the third intermediate in the aqueous cleavage of the V-O bond of VO(OH)2-OVO(OH)2 (a cluster model of V2O5) by H2O2 (keeping its O-O bond) (3 further explicit waters, etchant at 1 mol/L, a path on which the metal first binds the new group; at this point: with the bond whole and a new group other than water on the metal) was studied in ωB97M-V/SMD//B3LYP-D4, where its V-O WBO (bond to leaving group) equals 0.88.

Within B3LYP-D4/C-PCM, the second transition state in the aqueous oxidation of the Si-Sb bond of SiH2(OH)-SbH2 (a cluster model of antimony-doped silicon) by H2O2 with F⁻ (3 further explicit waters, etchant at 1 mol/L, its parts already together, multistep oxidation; at this point: Si-Sb breaks) (remark: the vibrations don't confirm a saddle) is found to have a length of the Si–Sb bond to the leaving group of 3.753 Å and a magnitude of the imaginary frequency ν‡ of 30 1/cm.